DFT results

SnO₂:H (P42/mnm, 3.12% of the O sublattice, [H] = 1.7×10²¹ cm⁻³), periodically doped with neutral impurities, r2SCAN cell parameters from before doping, excluding SOC
functional: HSE06 on r²SCAN geometries
remark: not checked against measurements
ratio of free-electron concentration to dopant concentration: 1
calculated undoped host band gap: 2.827 eV

the reaction SiH2SiH2* → 2 SiH2* on Mo/Si-terminated tetragonal MoSi2(110)
functional: RPBE//rev-vdW-DF2
reaction barrier measured from the adsorbed reactant: 0.51 eV

gaseous TeOF2⁺, doublet, cation of: difluorooxotellurium
functional: ωB97X-D3(BJ)
Hirshfeld atomic charge of Te: 1.18 e
Hirshfeld atomic charge of O: -0.01 e
Hirshfeld charge on each F atom: -0.09 e
integrated spin density on the Te atom (Hirshfeld partitioning): 0.04
integrated spin density on the O atom (Hirshfeld partitioning): 0.93
Hirshfeld Nα − Nβ for each F atom: 0.01

amorphous oxide of In and Zn in the atomic ratio 1:1, O atom (bonded to 2 In and 2 Zn; 2.78 Å from the defect) at an O vacancy (charge 0; the missing O was bonded to 2 In and 3 Zn; nearest metals Zn at 1.7 Å, In at 2.0 Å, Zn at 2.2 Å, Zn at 2.6 Å and In at 2.6 Å)
functional: DFT-r2SCAN
remark: not checked against measurements; a learned potential made the glass; with the core hole its sign may differ
initial-state oxygen 1s core-electron binding energy minus its mean value in the film without defects: 0.11 eV
initial-state contribution to the O 1s binding energy shift, referenced to the same atom with no defect present: 0.16 eV

diamond cubic Si, substitutional oxygen, charge 0, C2v symmetry, local vibrational mode: the highest of 2, an asymmetric Si-O-Si stretch
functional: DFT-r2SCAN
change in harmonic vibrational frequency upon ¹⁸O labeling of the ¹⁶O atom of the defect: -37.4 1/cm

Mo(110) with adsorbed C₆H₆
functional: optB88-vdW//rev-vdW-DF2
remark: the same calculation in rev-vdW-DF2 missed its lab check
binding energy to the surface (negative if bound): -2.33 eV
formation energy referenced to gas-phase CH₄ and H₂: 3.95 eV

a-Al₂O₃ (7.2 OH/nm²), reaction [C8H17S]* + Mo(CO)6 → [C8H17S]Mo(CO)5* + CO at a full inhibitor layer of 1-octanethiol (bound by OctSH + OH* → C8H17S* + H2O; 4.5 per nm²), 1.11 nm² periodic slab model
functional: HSE06-D3(BJ)//r²SCAN+rVV10
remark: not checked against measurements; one patch of a glass that a learned potential made; the slab has a lower form
reaction energy from the separated reactants to the adsorbed products: 2.15 eV

slab model of the orthorhombic Pca21 ZrO₂ (001) surface (free-standing, 6 cation layers), polar axis c, with 2 × (OH⁻ added on the positive face and H⁺ added on the negative face) per 27 Å² cell, faces named by its polarization as cut
functional: r²SCAN+rVV10
remark: not checked against measurements; the film left that phase as it relaxed, and what it became depends on the search
ECoN in cation layer 1 (numbered from the positive face of the polarization): 6.2
ECoN in cation layer 2 (numbered from the positive face of the polarization): 6.6
ECoN in cation layer 3 (numbered from the positive face of the polarization): 6.7
ECoN in cation layer 4 (numbered from the positive face of the polarization): 6.7
ECoN in cation layer 5 (numbered from the positive face of the polarization): 6.6
ECoN in cation layer 6 (numbered from the positive face of the polarization): 6.1

the gas-phase reaction InCl2(NH2) → InCl(NH2) + Cl
functional: a collision-limit estimate on PBE0-D3(BJ)
remark: not checked against measurements
log10 of the upper limit to the high-pressure-limit rate constant (s⁻¹) at 200 °C: -23.7
log10 of the upper limit to the high-pressure-limit rate constant (s⁻¹) at 300 °C: -16.6
log10 of the upper limit to the high-pressure-limit rate constant (s⁻¹) at 400 °C: -11.6

anatase-phase TiO₂ doped with 3 Ti-site and 1 interstitial Ga per 12-formula-unit cell, stress-free P1 cell, most stable atomic arrangement found, axes from the ideal anatase lattice (a ≤ b), evaluated for a single domain at 0 K with strain clamped
functional: DFT (LDA)
remark: the same calculation in r2SCAN+rVV10 missed its lab check
isotropic average of the static dielectric tensor: 33.4
zero-frequency relative permittivity along a: 41.4
static dielectric constant along b: 36.4
εc(0): 22.4

MoF₆ adsorbate on a clean RuO₂(110) substrate, coverage 0.85 per nm², reacted: split into MoOF4 (with O from the surface, on Ru) and 2 × F (on Ru), 2 Mo-F bonds opened
functional: r²SCAN+rVV10
remark: this method missed its lab check; the slab's magnetism is unchecked; the slab's magnetism is probably much exaggerated; other products may be lower
reactive adsorption energy from the gas (negative if exothermic): -2.41 eV

CH₃CO* dissociation into CH₃* and CO* on Co(0001)
functional: rev-vdW-DF2
remark: this method missed its lab check
reaction barrier measured from the adsorbed reactant: 0.86 eV

isolated system of one neutral fluorine atom and one neutral potassium atom, lowest-energy electronic solution found, interaction potential in units of the bare nucleus–nucleus Coulomb energy
functional: scalar-relativistic r²SCAN
remark: not checked against measurements
screening function at an interatomic distance of 0.125 Å: 0.445
screening function at an interatomic distance of 0.15 Å: 0.393
screening function at an interatomic distance of 0.2 Å: 0.308
screening function at an interatomic distance of 0.25 Å: 0.241
screening function at an interatomic distance of 0.3 Å: 0.193
screening function at an interatomic distance of 0.35 Å: 0.157

Ce-substituted Pca2₁ Hf₀.₅Zr₀.₅O₂, 3.12% of cation sites, stress-free, single Zr₁₆Hf₁₅CeO₆₄ special quasirandom structure, collective polarization reversal through the nonpolar tetragonal intermediate
functional: DFT-PBEsol
remark: not checked against measurements
switching barrier Eb: 51.9 meV per formula unit
ΔE(reversed − initial), same dopant site occupancy: 0.2 meV per formula unit
Psp (half the switching charge along c): 53.1 μC/cm2

SiO₂(101) surface (α-cristobalite) bearing 4.9 OH/nm² as single silanols, reaction O-H* + Sb(OEt)3 → O-Sb(OEt)2* + EtOH (first ligand exchange), 1.63 nm² simulation cell
functional: ωB97M-V//r²SCAN+rVV10
remark: not checked against measurements
ΔE_ads before reaction (negative if bound): -1.31 eV
energy of reaction between isolated reactants and isolated products: -0.78 eV
overall reaction energy at the best site found, separated reactants to separated products: -1.02 eV
reaction energy excluding product desorption (separated reactants to adsorbed products): -1.64 eV
energy of desorption of the gaseous product: 0.86 eV

bare monoclinic HfO2(-111), ordered monolayer of the phosphonic acid C2H7O3P (R-PO(OH)2 → RPO3H* + H*, R = ethyl, H* on a surface anion), 2.29 molecules per nm², 1 per cell
functional: optB88-vdW on rev-vdW-DF2 geometries
remark: this kind of calculation missed its lab check; such changes were mostly too negative; protons moved, so the layer isn't quite the equation's product
WF shift vs. uncoated substrate (flat-band vacuum-level step): -1.41 eV

a free-standing (111) film of 3 cation layers cut from polar orthorhombic (Pca21) Hf0.5Zr0.5O2, polar axis c, Hf and Zr in alternate planes, with 1 × (F⁻ added on the positive face and O replaced by F on the negative face) per 45 Å² cell
functional: r²SCAN+rVV10
remark: not checked against measurements
⟨M–F⟩ bond length of 2-coordinated F at the negative polar (P⁻) termination: 2.17 Å
Bader charge averaged over F atoms bound to 2 cations on the face with negative polarization charge: -0.78 e
⟨M–O⟩ bond length of 2-coordinated O at the negative polar (P⁻) termination: 1.99 Å
Bader charge averaged over O atoms bound to 2 cations on the face with negative polarization charge: -1.26 e
⟨M–O⟩ bond length of 3-coordinated O at the negative polar (P⁻) termination: 2.15 Å
Bader charge averaged over O atoms bound to 3 cations on the face with negative polarization charge: -1.33 e

aqueous cleavage of the Sn-O bond of Sn(OH)3-OIn(OH)2(H2O) (a cluster model of an oxide of In, Ga, Zn or Sn, such as IGZO or ITO) by OH⁻, reactants plus 3 explicit H2O, etchant conc. 1 M, hydrolysis route
functional: LC-ωPBE-D3(BJ)/SMD//B3LYP-D4
remark: this method missed its lab check; the change with temperature is unreliable; the metal has fewer neighbors than in many solids, so may react far more easily than its film; the metal may hold too few waters; ωB97M-V's barriers on metals are below measured ones; forms with a further bridge, which can be much lower, were left out
log10 of the Eyring rate constant per bond (s⁻¹) at 80 °C and 1 M etchant: 7.0

gas-phase ion-pair formation e⁻ + Htfac → CH3C(O)CHC(CF2)OH⁺ + F⁻ + e⁻, parent molecule: trifluoroacetylacetone (enol)
functional: r²SCAN-D4//ωB97X-D3(BJ)
remark: not checked against measurements
Eth (thermochemical, 0 K): 9.47 eV

polar orthorhombic Hf₀.₅Zr₀.₅O₂ (space group 29) with cation-site Gd at 6.25% and compensating O vacancies on 1.56% of the O sublattice, epitaxially strained to the (001) plane of the polar phase at -1% biaxial strain, in its own lowest-energy orientation, single Hf₁₅Zr₁₅Gd₂O₆₃ SQS
functional: DFT-PBEsol
remark: not checked against measurements
shortest cell edge in the pseudocubic setting: 5.002 Å
intermediate edge length of the pseudocubic cell: 5.123 Å
largest pseudocubic lattice parameter: 5.207 Å

amorphous oxide of In and Ga in the atomic ratio 1:2, O atom (bonded to 3 Ga; 3.00 Å from the defect) at an O vacancy holding two H (charge +2; as one H on metal and a hydroxyl; the missing O was bonded to 1 In and 2 Ga; nearest metals Ga at 1.8 Å, In at 2.1 Å, Ga at 2.2 Å, In at 3.3 Å and Ga at 3.6 Å)
functional: DFT-r2SCAN
remark: such values missed their lab check; a learned potential made the glass; the structure isn't a minimum in HSE06
NQCC C_Q for ¹⁷O: 6.68 MHz
EFG tensor asymmetry: 0.29

YPt2In [P63/mmc], r2SCAN structure
functional: DFT-HSE06
Sharvin conductance per unit area through the (0001) plane: 0.446 ×10¹⁵ S/m²
Sharvin conductance per unit area through the (101̄0) plane: 0.611 ×10¹⁵ S/m²
Sharvin conductance per unit area through the (112̄0) plane: 0.599 ×10¹⁵ S/m²
Sharvin conductance per unit area through the (101̄1) plane: 0.598 ×10¹⁵ S/m²

amorphous oxide of In and Zn in the atomic ratio 1:3, O atom (neighbours Zn at 1.94 Å (which has 4 O), Zn at 1.96 Å (3 O), Zn at 2.16 Å (5 O), In at 2.27 Å (6 O); 2.52 Å from the defect) at an O vacancy (charge +2; the missing O was bonded to 1 In and 3 Zn; nearest metals Zn at 2.1 Å, In at 2.2 Å, Zn at 2.3 Å, Zn at 2.4 Å and In at 3.4 Å), 1 eV line broadening, absolute energy scale set by the measured peak of ZnO
functional: LAK with a full core hole on r²SCAN geometries
remark: such values missed their lab check; a learned potential made the glass; includes a lasting rearrangement of the glass
O K-edge absorption threshold (taken at a cross-section of 0.25 Mb): 531.46 eV
centroid energy of the O K-edge absorption spectrum between 528 and 548 eV: 538.34 eV
photon energy of the 1st of 4 absorption maxima at the oxygen K edge: 533.6 eV
energy of the 2nd of 4 peaks in the O K-edge XANES: 536.9 eV
energy of the 3rd of 4 peaks in the O K-edge XAS spectrum: 538.8 eV
O K-edge XANES peak energy (peak 4 of 4): 545.8 eV

rock salt AlN with Mg on 12.5% of the cation sites and Ti on 12.5% of the cation sites, stress-free, one quasi-random Al36Mg6Ti6N48 cell
functional: r²SCAN+rVV10
effective number of nearest neighbors of Al: 5.9
d_mean(Al), bond length: 2.033 Å
effective number of nearest neighbors of Ti: 5.9
d_mean(Ti), bond length: 2.050 Å
effective number of nearest neighbors of Mg: 6.0
d_mean(Mg), bond length: 2.115 Å